Crystal; Case; Theory; Remark; Activation barrier from the separately adsorbed reactants [eV]
reaction NH* + O* → OH* + N* on Al/Cu-terminated η2-CuAl(001) (axes b < c < a); -; rev-vdW-DF2; this method missed its lab check; 1.40
formation of Hhfac* and NH2NH* from hfac* and N2H4* on Rh(100); Hhfac: hexafluoroacetylacetone (enol), hfac: hexafluoroacetylacetonate; RPBE//rev-vdW-DF2; a lower minimum lies just before the saddle; 0.35
reaction Ru(PhEt)(chd)* + O* → Ru(PhEt)* + cyclo[CH(O)CH2CH2CHCHCH]* on Ru(0001) precovered with 5.0 O per nm²; 1.59 nm² cell, PhEt: ethylbenzene, chd: 1,3-cyclohexadiene; optB88-vdW//rev-vdW-DF2; "the same calculation in rev-vdW-DF2 missed its lab check on clean surfaces' barriers; the barrier may be too high, as the path starts above the reactants' lowest state; the path may rise further; only an estimate, as no saddle converged"; 2.70
the reaction Al(CH3)3I* + ZrI3* → Al(CH3)2I* + Zr(CH3)I3* on Al-terminated D023-ZrAl3(110); -; optB88-vdW//rev-vdW-DF2; "the same calculation in rev-vdW-DF2 missed its lab check; an adsorbate has partly split; the saddle is only one stage's, and another may be higher; the barrier may be too low, as DFT didn't follow the whole path; DFT didn't follow the whole path"; 0.34
reaction Ir(acac)(CO)2* + O* → Ir(CH3C(O)CC(CH3)O)(CO)2* + OH* on Ir(111) precovered with 7.4 O per nm²; 1.61 nm² cell, acac: acetylacetonate; rev-vdW-DF2; "this method missed its lab check on clean surfaces' barriers; the barrier may be far too high, as the path may not begin at the reactant's lowest pose"; 2.07
surface step H2* + Cl* → HCl* + H* over Hf/N-terminated HfN(100); -; RPBE//rev-vdW-DF2; "freeing the products takes more than this barrier; the path's real top is probably higher; probably too high; only an estimate, as no saddle converged; a reactant or product has no intact minimum"; 1.91
the reaction RuF5* + AlH2* → RuF4* + AlH2F* on Al/Ru-terminated RuAl(110); -; RPBE//rev-vdW-DF2; "the saddle has no imaginary mode on a rigid slab; a lower minimum lies just before the saddle; the top lies below the separated reactants or products"; -0.10
reaction HfI4* + Si* → HfI3* + SiI* on Si-terminated HfSi(210) (axes b < c < a); -; RPBE//rev-vdW-DF2; -; 0.69
reaction MoI4* + SiH3* → MoI3* + SiH3I* on the Si-terminated Mo5Si3(110) surface; -; r2SCAN+rVV10//rev-vdW-DF2; "the same calculation in rev-vdW-DF2 missed its lab check; only an estimate, as no saddle converged"; 0.91
the reaction MoCp2Cl2* + Zn* → MoCp2Cl* + ZnCl* on Mo(110) precovered with 14.3 Zn per nm²; 1.75 nm² cell; r2SCAN+rVV10//rev-vdW-DF2; "the same calculation in rev-vdW-DF2 missed its lab check on clean surfaces' barriers; the path may rise further; only an estimate, as no saddle converged"; 0.28
the reaction Pt(CH3)2(cod)* + O* → Pt(CH2)(CH3)(cod)* + OH* on Pt(111); cod: 1,5-cyclooctadiene; RPBE//rev-vdW-DF2; "a lower path, on which other bonds change too, may exist; a much lower path may exist"; 1.35
reaction TaI5* + H* → TaI4* + HI* on Al-terminated Al3Ta(110) precovered with 17.2 H per nm²; 1.4 nm² cell; optB88-vdW//rev-vdW-DF2; "the same calculation in rev-vdW-DF2 missed its lab check on clean surfaces' barriers; the surface itself rearranges; it may split as it lands; the barrier may be too high, as the path starts above the reactants' lowest state; the layer rearranges into a higher form than its reference, and a lower one may exist; the search may have missed a lower arrangement of the layer; may include a further rebuilding of the surface; the path's real top is probably higher; only an estimate, as no saddle converged"; 3.25
surface step Al(N(CH3)2)2* + CuCl* → Al(N(CH3)2)2Cl* + Cu* at θ-CuAl2 (101), Al/Cu termination; -; optB88-vdW//rev-vdW-DF2; the same calculation in rev-vdW-DF2 missed its lab check; 0.07